Relaxed structures from a DFT study of the reaction WOF4* → WF4* + O* on Si-terminated tetragonal WSi2(112) precovered with 7.2 H per nm²

They can include metastable forms and reference structures, such as a clean host or a free molecule. Learned potentials proposed many of the starting structures, and made any amorphous part.

A slab (H9Si60W24), relaxed in rev-vdW-DF2 with the first 48 atoms held:
93
Lattice="12.8777 0 0 -3.2607 9.6582 0 0 0 27.5" pbc="T T F"
Si 3.079 3.092 6
Si 9.518 3.092 6
Si -0.154 6.311 6
Si 6.285 6.311 6
Si 3.051 9.531 6
Si 9.49 9.531 6
Si 5.51 2.3 6.67
Si 11.949 2.3 6.67
Si 2.276 5.519 6.67
Si 8.715 5.519 6.67
Si -0.957 8.739 6.67
Si 5.482 8.739 6.67
W 1.479 1.485 7.322
W 7.918 1.485 7.322
W 4.685 4.705 7.322
W 11.124 4.705 7.322
W 1.451 7.924 7.322
W 7.89 7.924 7.322
Si 3.887 0.671 7.973
Si 10.326 0.671 7.973
Si 0.654 3.89 7.973
Si 7.093 3.89 7.973
Si 3.86 7.109 7.973
Si 10.299 7.109 7.973
Si 3.085 3.098 8.643
Si 9.524 3.098 8.643
Si -0.148 6.317 8.643
Si 6.29 6.317 8.643
Si 3.057 9.537 8.643
Si 9.496 9.537 8.643
W 5.493 2.283 9.294
W 11.932 2.283 9.294
W 2.26 5.503 9.294
W 8.699 5.503 9.294
W -0.973 8.722 9.294
W 5.465 8.722 9.294
Si 1.462 1.468 9.946
Si 7.901 1.468 9.946
Si 4.668 4.688 9.946
Si 11.107 4.688 9.946
Si 1.435 7.907 9.946
Si 7.874 7.907 9.946
Si 3.893 0.676 10.616
Si 10.332 0.676 10.616
Si 0.66 3.896 10.616
Si 7.099 3.896 10.616
Si 3.866 7.115 10.616
Si 10.304 7.115 10.616
W 3.07 3.099 11.29
W 9.52 3.091 11.293
W -0.161 6.297 11.285
W 6.289 6.302 11.289
W 3.064 9.53 11.273
W 9.483 9.529 11.29
Si 5.512 2.29 11.884
Si 11.939 2.299 11.897
Si 2.254 5.522 11.875
Si 8.709 5.518 11.894
Si -0.966 8.73 11.891
Si 5.478 8.741 11.884
Si 4.693 4.668 12.73
Si 7.897 1.443 12.812
Si 1.482 1.454 12.754
Si 11.131 4.681 12.779
Si 1.439 7.903 12.758
Si 7.882 7.888 12.804
W 3.908 0.679 13.127
W 10.339 0.685 13.233
W 7.103 3.907 13.232
W 3.88 7.141 13.165
W 10.324 7.132 13.232
W 0.687 3.913 13.254
Si 3.109 2.976 13.913
Si 9.537 3.042 13.879
Si -0.14 6.28 13.882
Si 6.285 6.265 13.891
Si 3.023 9.472 13.889
Si 9.52 9.47 13.88
Si 2.639 5.353 14.323
Si -0.646 2.093 14.514
Si 5.682 2.166 14.493
Si 8.973 5.339 14.507
Si -0.641 8.602 14.514
Si 5.688 8.578 14.505
H 10.243 0.425 14.962
H 7.018 3.65 14.961
H 0.514 3.666 14.983
H 10.204 6.844 14.958
H 5.596 2.147 15.991
H 12.083 2.105 16.006
H 8.832 5.353 16
H -0.761 8.576 16.017
H 5.568 8.586 16
